According to r2SCAN with HSE06 band edges, Zr-site Re in HZO in P2₁, No. 4 (ordered alloy) (remark: spin-orbit coupling matters here, and is left out; less sure for a partly filled d or f shell; the host's gap may be too narrow) has a transition level above valence band (+3/+2) of 1.63 eV, a transition level below conduction band (+3/+2) of 4.08 eV, a transition level above valence band (+2/+1) of 1.90 eV, a transition level below conduction band (+2/+1) of 3.81 eV, a transition level above valence band (+1/0) of 3.07 eV and a transition level below conduction band (+1/0) of 2.63 eV.

At the DD-RSH-CAM level, an interstitial Cl atom in cubic Ga₇AlAs₈ in F4̄3m, No. 216 (ordered alloy) (remark: a lower state may be missing; spin-orbit coupling matters here, and is left out; this method missed its lab check) shows a transition level above valence band (+1/-1) of 0.96 eV and a transition level below conduction band (+1/-1) of 0.75 eV.

At the DD-r2SCAN level, Al-site Ga neighboring O-site Cl in α-alumina (minimum-energy configuration at every charge state) (remark: not checked against measurements) shows a transition level above valence band (+2/+1) of 0.94 eV, a pressure coefficient of the transition level's height above the valence band (+2/+1) of -17 meV/GPa and a pressure coefficient of the transition level's depth below the conduction band (+2/+1) of 67 meV/GPa.

According to HSE06 hybrid DFT, La-site Co in A-type lanthanum oxide (remark: less sure for a partly filled d or f shell; r2SCAN misplaces the host's 4f levels; the host's gap may be too narrow; this method missed its lab check) has a transition level above valence band (-1/-2) of 4.17 eV, a transition level below conduction band (-1/-2) of 1.07 eV, a transition level above valence band (-2/-3) of 4.86 eV and a transition level below conduction band (-2/-3) of 0.37 eV.

According to DD-RSH-CAM, an interstitial Si atom in c-boron nitride (remark: a lower state may be missing; the guest may have taken a host atom's site; not converged with the cell's size; this method missed its lab check) has a transition level above valence band (0/-1) of 5.81 eV and a transition level below conduction band (0/-1) of 0.73 eV.

At the DD-r2SCAN level, Be on Ga's site next to a vacancy of Ga in wurtzite GaN in P63mc (net spin 2 μB at charge +2 and 1 μB at charge +1) (remark: the same atoms are lower as another defect) shows a transition level above valence band (+2/+1) of 0.88 eV and a transition level below conduction band (+2/+1) of 2.81 eV.

At the HSE06 hybrid DFT level, an interstitial H atom neighboring a Si monovacancy in 4H-silicon carbide (Si(k) site, total magnetization 1 μ_B (q = -2) and 0 μ_B (q = -3)) shows a transition level above valence band (-2/-3) of 2.60 eV and a transition level below conduction band (-2/-3) of 0.54 eV.

According to HSE06 hybrid DFT, Al-site vanadium in CuAu-I GaAlAs₂ (ordered alloy) (remark: less sure for a partly filled d or f shell; this method missed its lab check) has a transition level above valence band (0/-1) of 1.44 eV and a transition level below conduction band (0/-1) of 0.41 eV.

At the r2SCAN+rVV10 on r2SCAN geometries level, an additional hafnium atom in the amorphous Si₃N₄ matrix (mean of per-cell minimum-energy sites) (remark: not checked against measurements; a learned potential made the glass; the guest binds to a flaw of the glass in some cells) shows a transition level above valence band (+4/+2) of 0.67 eV and a transition level above valence band (+2/0) of 1.13 eV.

According to r2SCAN with HSE06 band edges, O-site Si in cubic scandium oxide in Ia3̄, No. 206 (remark: a charge may not be stable; the host's gap may be too narrow) has a transition level above valence band (0/-1) of 4.64 eV, a transition level below conduction band (0/-1) of 1.05 eV, a transition level above valence band (-1/-2) of 4.85 eV and a transition level below conduction band (-1/-2) of 0.84 eV.

According to DD-r2SCAN, Al-site Mn in zinc-blende aluminum arsenide in F4̄3m, No. 216 (minimum-energy configuration at every charge state) (remark: not checked against measurements) has a transition level above valence band (+1/0) of 0.14 eV, a pressure coefficient of the transition level's height above the valence band (+1/0) of 5 meV/GPa and a pressure coefficient of the transition level's depth below the conduction band (+1/0) of -23 meV/GPa.

According to HSE06 hybrid DFT, Te-site O in α-germanium telluride in R3m, No. 160 (remark: spin-orbit coupling matters here, and is left out; a charge may not be stable; this method missed its lab check) has a transition level above valence band (-3/-4) of 0.65 eV and a transition level below conduction band (-3/-4) of 0.07 eV.

According to r2SCAN meta-GGA, a Ga monovacancy neighboring Ga-site Hf in β-gallium oxide in C2/m, No. 12 (4-fold O-coordinated Ga site (mean distance 1.84 Å) and 4-fold O-coordinated Ga site (mean distance 1.84 Å), total magnetic moment 2 μB for q = +2 and 1 μB for q = +1) (remark: the spin is unsure; one charge is never the lowest (negative U); the pair isn't bound at some charges; this method missed its lab check) has a transition level above valence band (+2/+1) of 0.37 eV and a transition level below conduction band (+2/+1) of 2.65 eV.

According to r2SCAN meta-GGA, an interstitial H atom neighboring Si-site P in zircon (ZrSiO₄) (minimum-energy configuration at every charge state) (remark: the pair may not be bound; not checked against measurements) has a transition level above valence band (+2/0) of 3.39 eV, a pressure coefficient of the transition level's height above the valence band (+2/0) of -3 meV/GPa and a pressure coefficient of the transition level's depth below the conduction band (+2/0) of 31 meV/GPa.

At the HSE06 hybrid DFT level, Al-site Cr in rhombohedral lanthanum aluminate in R3̄c, No. 167 (total spin moment of 2 μB in the +1 charge state and 3 μB in the 0 charge state) shows a transition level above valence band (+1/0) of 1.42 eV and a transition level below conduction band (+1/0) of 4.04 eV.

According to DD-PBE0 on r2SCAN geometries, an extra Ta atom in fluorosilicate glass (SiOF) with 7% F (mean over cells' lowest sites) (remark: not checked against measurements; the glass is a bond-switching model) has a transition level above valence band (+2/+1) of 4.88 eV and a transition level above valence band (+1/0) of 5.76 eV.